First-principles data

r2SCAN+D3(BJ) gives LuAuSi [P6_3/mmc, No. 194] a calculated E_gap of 0.00 eV.
AM05 gives ScAgSn [P-6m2, No. 187] a ΔEf of -0.47 eV atom⁻¹.
DFT (r2SCAN) gives B2Al4N5P [P3m1, No. 156] a ΔEf of -0.85 eV atom⁻¹.
hybrid DFT (HSE06) gives Ba2LaSbO6 [Fm-3m] (on the lattice of Ba2HoSbO6) a calculated minimum direct band gap of 6.089 eV.
hybrid DFT (HSE06) predicts that InAl5AsSb5 [P3m1, No. 156] (under biaxial strain of +3% in the (11-20) plane) has a lowest zone-center optical phonon frequency (negative if imaginary) of 33.12 cm⁻¹.
HSE06+BSE predicts that CaMgS2 [P4/mmm, No. 123] (under biaxial strain of +2.4% in the (001) plane) has an index of refraction n at a wavelength of 589 nm accounting for electron-hole attraction of 2.573.
HISS gives RuPtGaAl [F-43m, No. 216] (remark: without LO-TO splitting) a highest Γ-point phonon frequency of 302 cm⁻¹.
DFT (LDA) predicts that Hf2ZrS2Se2Te2 [C2/m] has a DOS within ~0.4 eV of EF of 0.210 states/eV per atom.
DFT (r2SCAN) predicts that MgCd2S2Te [P3m1, No. 156] (under biaxial strain of +1.5% in the (0001) plane) (remark: without LO-TO splitting) has a highest Γ-point phonon frequency of 299 cm⁻¹.
DFT (LDA) gives Li3SbSe4 [I-42m, No. 121] a calculated E_gap of 1.42 eV.
DFT (LDA) predicts that PdGa2 [Fm-3m, No. 225] has an average volume per atom of 16.6 A^3/atom.
hybrid DFT (HSE06) predicts that thortveitite-type scandium pyrogermanate (under biaxial strain of -3% in the (100) plane) has a calculated minimum direct band gap of 6.277 eV.
DFT (r2SCAN) predicts that ordered HgS0.2Se0.2Te0.6 [R3m, No. 160] (-2% [0001] uniaxial strain) (remark: without LO-TO splitting) has a highest Γ-point phonon frequency of 243 cm⁻¹.
DFT (r2SCAN) gives Y2Ga3Al3 [Pmmm] a λ of 0.470 and an electron mean free path at 300 K of 9.137 nm.
hybrid DFT (HSE06) gives YIn4N5 [I-4m2, No. 119] a ΔEf of -0.23 eV atom⁻¹.
DFT (r2SCAN) predicts that CaAuZn2Ge [I4mm, No. 107] has an average volume per atom of 19.3 A^3/atom.